| crystal | symmetry | system | theory | surface energy [J/m^2] |
|---|---|---|---|---|
| HfW | Pm-3m | (110) surface, 11.6 Å film | MACE-MPA-0 (machine-learned potential) | 2.21 |
| orthorhombic Fe6Co5Ni(010) slab | Cmmm, no. 65 | 11.9 Å thick film | DFT (PBEsol) | 2.64 |